First-principles data

formula	symmetry	system	method	remark	highest-frequency Γ mode without LO–TO splitting [1/cm]
La$_4$CuAg$_5$ intermetallic	#38	-	PET-MAD-S 1.6 (machine-learned potential)	without LO-TO splitting	170
Rb$_2$CuMnCl$_6$ (rubidium copper manganese chloride)	#164	-	MACE-MPA-0 (machine-learned potential)	without LO-TO splitting	247
ZnCu$_2$SiSe$_2$Te$_2$	#5	-	PBEsol	without LO-TO splitting	375
C$_8$H$_5$IN$_2$O$_6$	#2	-	rVV10	without LO-TO splitting	3135
MoNi7	P-6m2	-	HSE12s	without LO-TO splitting	292
NbSiC$_2$	#156	-	PET-OMat-S (machine-learned potential)	without LO-TO splitting	765
CuAuIn3	P2/m	-	MACE-MPA-0 (machine-learned potential)	without LO-TO splitting	147
half-Heusler BiNiY	-	-	r²SCAN	without LO-TO splitting	181
LuZrBi intermetallic	#129	-	PET-OMat-S (machine-learned potential)	without LO-TO splitting	194
In$_4$AsSb$_3$	#23	-	PET-OMat-S (machine-learned potential)	without LO-TO splitting	141
Na$_3$Ca$_3$Sb$_2$Bi	#189	-	PET-OMat-S (machine-learned potential)	without LO-TO splitting	211
LuAu$_2$ intermetallic	#191	[0001] axis strained uniaxially by +2.4%	HSE06	without LO-TO splitting	153